V2O5 (vanadium(V) oxide) (P4/n) was studied in r2SCAN+rVV10, where its crystallographic density D_x equals 3.58 g/cm^3, its energy relative to competing phases equals -62 meV atom⁻¹ and its cohesive energy (E_coh) equals 5.95 eV atom⁻¹. Measurements on V2O5 (Pmmn) find a density of 3.357 g/cm³. Measurements on V2O5 (orthorhombic, Pmmn) find a cohesive energy of 3802 kJ/mol, or 5.629 eV per atom (atomization energy at 0 K).